Calculated properties

β-Si₃N₄(0001) with NH₂ and NH coverages of 6.0 and 6.0 nm⁻², those unreacted N-H bonds that were held in place (15 per cell) around the step Mo(CO)6 → Mo(CO)5* + CO, 1.5 nm² cell
functional: finite-field PBEsol
remark: not checked against measurements; each bond is taken as a local mode
summed IR stretch intensity (before the step, E ⊥ surface): 172 km/mol

SiO₂(101) (α-cristobalite, 4.9 single silanols/nm²), those unreacted O-H bonds that were held in place (5 per cell) around the step O-H* + HfCp(NMe2)3 → O-Hf(NMe2)3* + CpH, 1.6 nm² cell
functional: finite-field PBEsol
remark: not checked against measurements; the product may have lower forms; each bond is taken as a local mode
combined infrared band strength of their stretches following the step, for polarisation normal to the surface: 40 km/mol

hydrogen-terminated silicon (100)-(2×1) with one hydrogen atom at each end of every dimer, those unreacted Si-H bonds that were held in place (6 per cell) around the step Si-H* + MoO2Cl2 → Si-MoO2Cl* + HCl, 1.2 nm² cell
functional: finite-field PBEsol
remark: not checked against measurements; another conformer than in r2SCAN+rVV10; the product may have lower forms; each bond is taken as a local mode
combined infrared band strength of their stretches following the step, for polarisation normal to the surface: 33 km/mol